{"formula": "α-cristobalite SiO2(101) with 4.9 NH2 per nm²", "case": "band of the scissor of NH2 bonded to Si (7 modes per cell) at the reacting site before the step N-H* + HfCl4 → N-HfCl3* + HCl, 1.6 nm² cell", "xc": "r²SCAN+rVV10", "remark": "such values missed their lab check in r2SCAN+rVV10; one of several forms of this termination", "harmonic frequency ω seen with the IR field perpendicular to the surface plane [cm⁻¹]": 1583, "harmonic frequency for in-plane polarization [cm⁻¹]": 1577}